PBE run on ordered AlP₀.₅Sb₀.₅ (P3m1, no. 156) finished: Voigt–Reuss–Hill shear modulus = 34.75 GPa, modulus of elasticity (Hill average) = 87.66 GPa, elastic stiffness constant C11 = 111.1 GPa, elastic stiffness constant C12 = 39.24 GPa, elastic stiffness constant C13 = 29.51 GPa, elastic stiffness constant C33 = 132.4 GPa